First-principles data

When a Pbcn ZrO2 (111) slab in vacuum (5 cation layers) (4 adsorbed H2O per face per 48 Å² surface unit cell, indices based on a 5.0 × 5.6 × 5.2 Å unit cell) is calculated with r2SCAN on r2SCAN+rVV10 geometries (remark: not checked against measurements), the energy of the parent bulk crystal relative to the bulk monoclinic (P21/c) phase is 125.9 meV per cation.